Computed values

## CaSbNO2 (I4/mcm)
sX-LDA results
volume: 11.3 Å³ per atom